DFT results

rhombohedral Li₂YO₆I (space group R-3), external pressure of 8 GPa; PBEsol; calculated VBM–CBM gap: 3.2 eV
tetragonal PdPt₃Zn₄ (space group P4/mmm), in the unit cell of PdAu₃Zn₄; LDA; density of states within about 0.2 eV of the Fermi energy: 0.458 states/eV per atom
Rb2Zn2OSe2 (space group C2/m); MACE-MPA-0 (machine-learned potential); elastic-constant Debye temperature TD: 208.1 K
monoclinic BaSr₃Ca₂S₆ (space group Cm); PBEsol; speed of sound (longitudinal, polycrystalline): 5.262 km s⁻¹; polycrystalline shear wave velocity: 3.076 km s⁻¹; elastic-constant Debye temperature TD: 343.0 K
tetragonal In₄P₂BiSb (space group P-4m2); PET-OMAD-S (machine-learned potential); cell volume per atom: 30 Å3/atom
rhombohedral ZnHfS₃ (space group R-3c); r2SCAN+D3(BJ)-ATM; cell volume per atom: 21 Å3/atom
orthorhombic Cs₂Li₄BiSb (space group Pmm2); HSE06; calculated VBM–CBM gap: 1.1 eV
orthorhombic ZrTa₂C (space group Cmmm); HISS; density of states within about 0.2 eV of the Fermi energy: 0.433 states/eV per atom; average vF: 4.934 10⁵ m/s
hexagonal Al₃NP₂ (space group P6₃mc); rMGGAC; mh* (harmonic average over directions): 0.490 m0
cubic arsenic dioxide (space group Im-3m); r2SCAN+D3(BJ); volumetric mass density: 5.298 g/cm³; mean nearest-neighbor separation: 1.826 Å; ⟨d⟩ from the As site to its 2 NNs: 1.826 Å
tetragonal magnesium gallium selenide (space group P-42m); PBEsol; GH: 19.61 GPa; VRH-averaged elastic modulus E: 50.66 GPa; C11: 62.75 GPa; C12: 45.18 GPa; C13: 26.82 GPa
A15 V₃Sb (space group Pm-3n); HSE06 (remark: without LO-TO splitting); highest-frequency Γ mode without LO–TO splitting: 284 1/cm
orthorhombic Y₂Cu₂Ga (space group Cmmm); MACE-MPA-0 (machine-learned potential); B0: 71 GPa
trigonal CdZn₃S₃Te (space group P3m1), external pressure of 2 GPa; Stillinger-Weber (force field) (remark: without LO-TO splitting); highest-frequency Γ mode without LO–TO splitting: 454 1/cm
InAlN2 (space group R3m); DD-RSH-CAM; calculated min. direct gap: 2.112 eV [lab value: Al0.5In0.5N (alloy, wurtzite, P63mc): optical gap 2.56 eV (film, sputtered on sapphire, degenerate n-type 10^20-10^21 cm-3, Burstein-Moss shifted)]
hexagonal ZrTiBSe (space group P-6m2); HISS; density of states within about 0.2 eV of the Fermi energy: 0.375 states/eV per atom
Mg2Zn3S4Se (space group I-4m2); r²SCAN; lattice thermal conductivity at 300 K, averaged over x, y and z: 13.86 W/m-K; κL (⊥ c, 300 K): 16.44 W/m-K; Tr(κL)/3 at 300 K with zero isotopic mass variance: 14.59 W/m-K
cubic Cs₂CdGeCl₆ (space group Fm-3m); HSE06; calculated min. direct gap: 3.538 eV
trigonal Cd₃Mg₃Se₅Te (space group P3m1); evGW0@r2SCAN; calculated min. direct gap: 2.356 eV
tetragonal AgCuAsO₄ (space group I-4); PBEsol; lowest ω_opt(Γ) (< 0 if imaginary): 71.89 1/cm
monoclinic Sr₂CaFe₃Si₆ (space group C2/m); PBEsol; ⟨d⟩ from the Fe site to its 6 NNs: 2.314 Å
alpha-Bi2SeO5 (space group Aem2), +1.6% biaxial strain in the (100) plane; LDA; calculated min. direct gap: 2.751 eV
Rb2SiCl6 (space group Fm-3m); WC; formation energy per atom: -1.8 eV per atom
rhombohedral Sr₄Te₃ (space group R-3m), [11-20] axis strained by +2%, remaining dimensions unchanged; PET-MAD-S 1.6 (machine-learned potential) (remark: without LO-TO splitting); highest-frequency Γ mode without LO–TO splitting: 159 1/cm